Simulation summary

The (12-2) surface of BaHf2S4 (P21/m) was studied in DFT (r2SCAN), where its electron work function equals 2.69 eV.

Within DFT (r2SCAN), ZrSc$_{2}$Ge$_{3}$ (Cmcm) is found to have an average volume per atom of 19.0 Å3/atom.

Within r2SCAN+rVV10, Cd$_{3}$HgLi$_{8}$S$_{8}$ (Cmm2) is found to have a formation energy of -1.13 eV per atom.

InAlWO6 (P321, No. 150) was studied in r2SCAN+rVV10, where its shear modulus μ equals 90 GPa and its Young modulus equals 235 GPa.

Within r2SCAN+U, K$_{2}$CuV$_{2}$O$_{8}$ (P2$_{1}$) is found to have a compression modulus of 32 GPa.

Within r2SCAN, at 300 K with vibrations, Y2Cu5Be2Al3 (C2/m) is found to have a mean atomic volume at T = 300 K (r²SCAN, lattice vibrations included) of 15.02 Å3/atom.

The (10-14) surface of Bi4GeS7 (P-3m1) was studied in r2SCAN+rVV10, where its surface formation energy equals 0.43 J m-2.

Within DFT (r2SCAN), Bi$_{2}$YTm (P$\bar{3}$m1) (remark: 4f moments left out) is found to have a magnetization M of 0.00 Bohr magnetons per atom.

Ag$_{3}$SiO$_{4}$ (C2/c) was studied in DFT (r2SCAN), where its average volume per atom equals 13.4 Å3/atom.

A (010)-oriented surface of Cs$_{3}$AsO (Cm) was studied in DFT (r2SCAN), where its electron work function equals 1.83 eV.

Within r2SCAN+rVV10, YPr$_{2}$Na$_{3}$O$_{6}$ (C2/c) is found to have a D$_{calc}$ of 5.00 g/cm³ and a ΔE vs. competing phases of 22 meV atom⁻¹.

BiLaSr$_{23}$Te$_{7}$O$_{48}$ (P$\bar{1}$) was studied in r2SCANh, where its D$_{calc}$ equals 5.60 g/cm³ and its ΔE vs. competing phases equals 10 meV atom⁻¹.

ScCo2P2 (P-3m1) was studied in DFT (r2SCAN), where its D$_{calc}$ equals 5.37 g/cm³, its energy of cohesion equals 4.98 eV per atom and its DOS(E$_{F}$) equals 0.608 per eV per atom.

Hf$_{6}$RbN$_{7}$ (P3m1) was studied in DFT (r2SCAN), where its average volume per atom equals 12.8 Å3/atom.

Within DFT (r2SCAN), Mg$_{2}$Ca$_{2}$SeS$_{3}$ (P2/c) is found to have a formation energy of -1.99 eV per atom.

Al$_{3}$Co$_{4}$Y$_{4}$Lu (Pm) was studied in DFT (r2SCAN), where its shear modulus μ equals 40 GPa and its Young modulus equals 100 GPa.

Sc4As3Se (P-6m2) was studied in DFT (PBEsol), where its average volume per atom equals 20.1 Å3/atom.

Zn$_{27}$Ir$_{18}$Ru$_{19}$Mo$_{16}$ (Amm2) was studied in DFT (r2SCAN), where its average volume per atom equals 14.1 Å3/atom.

Within hybrid DFT (HSE06), BiBa$_{2}$LiTe (P6$_{3}$/mmc) is found to have a calculated smallest direct gap of 1.96 eV and a calculated electronic band gap E$_{g}$ with SOC included of 0.79 eV.

Sn$_{2}$Ti$_{3}$O$_{8}$ (R$\bar{3}$m) was studied in DFT (r2SCAN), where its shear modulus μ equals 23 GPa and its Young modulus equals 56 GPa.

Within DFT (r2SCAN), HfNi4Ag (F-43m) is found to have a D$_{calc}$ of 11.24 g/cm³, a ΔE vs. competing phases of 18 meV atom⁻¹, an energy of cohesion of 4.96 eV per atom and a DOS(E$_{F}$) of 0.62 per eV per atom.

Zn$_{2}$NaKP$_{2}$ (P$\bar{3}$m1) was studied in r2SCAN+rVV10, where its D$_{calc}$ equals 3.27 g/cm³, its ΔE vs. competing phases equals -1 meV atom⁻¹ and its energy of cohesion equals 2.64 eV per atom.

Hf$_{12}$GaC$_{9}$Bi$_{6}$ (P$\bar{3}$1m) was studied in DFT (r2SCAN), where its compression modulus equals 76 GPa.

Within DFT (r2SCAN), Mg$_{2}$Y$_{2}$B$_{2}$N$_{5}$Cl (R$\bar{3}$m) is found to have a compression modulus of 105 GPa.